Calculated properties

wurtzite ZnO (P63mc), N on O's site next to a vacancy of Zn, charge -2, spin 1/2, about Cs symmetry, nucleus: Zn with 1 N at 1.90 Å and 3 O at 1.98 to 2.03 Å, 1.9 Å from the atom with the most spin, mean of 2 alike | r2SCAN on HSE06 geometries | quadrupole coupling eQVzz/h of ⁶⁷Zn: -22.2 MHz | net spin on the atom (in its Voronoi cell): 0.015 electrons